| Compound | Case | Theory | Remark | Result |
|---|---|---|---|---|
| the gas-phase oxidative addition Pt(CH3)2(cod) + SiH2Cl2 → Pt(SiH2Cl)(CH3)2(cod)Cl | cod: 1,5-cyclooctadiene | ωB97X-D3(BJ) | - | transition-state entropy at 298 K and 1 bar (relative to the separated reactants, singlet path) -173.6 J/(mol K); zero-point contribution to the transition-state enthalpy (relative to the separated reactants, singlet path) 4.7 kJ/mol |
| Si0.5Ge0.5(100), with OH on each dimer's Si and H on its Ge, on alternate sides of the row | Cl atom (in Cl3Ti; bonded to Ti; accepting an H bond from O; one of 3 alike) of the adsorbed product of the step O-H* + TiCl4 → O-TiCl3* + HCl, coverage 0.82 per nm² | r2SCAN+rVV10 | one random arrangement of the alloy; the product may have lower forms | bond length Cl-Ti 2.21 Å; hydrogen-bond length from H to its acceptor (accepted from O) 2.51 Å; height above the adsorbate-free surface's top heavy atom 1.7 Å |